First-principles data

rev-vdW-DF2 run on reaction Ru(EtCp)(dmpd)* + O* → Ru(dmpd)* + cyclo[C(CH2CH3)(O)CHCHCHCH]* on Ru(0001) precovered with 5.0 O per nm², 1.59 nm² cell, dmpd: 2,4-dimethylpentadienyl (remark: this method missed its lab check on clean surfaces' barriers; a lower path, on which other bonds change too, may exist; DFT didn't follow the whole path) finished: transition-state energy relative to the separately adsorbed reactants = 2.00 eV
rev-vdW-DF2 run on RhCl(CO)2* + Si* → Rh(CO)2* + SiCl* step on the (111) surface of Rh (remark: this method missed its lab check) finished: transition-state energy relative to the separately adsorbed reactants = 0.42 eV